ScAlGaN₃ (P3m1)
functional: DFT-PBEsol
theoretical density: 5.266 g cm⁻³
nearest-neighbor distance averaged over all atoms: 2.106 angstrom
lattice parameter a: 3.023 angstrom
unit-cell edge length c: 7.320 angstrom
⟨d⟩ from the Al site to its 6 NNs: 2.080 angstrom

ordered PbS₀.₃₇₅Se₀.₆₂₅ (P2/m)
functional: DFT (r2SCAN)
theoretical density: 7.845 g cm⁻³
nearest-neighbor distance averaged over all atoms: 3.028 angstrom
lattice parameter a: 8.623 angstrom
length of lattice vector b: 4.312 angstrom
unit-cell edge length c: 12.23 angstrom
lattice parameter β (conventional cell): 90.01 deg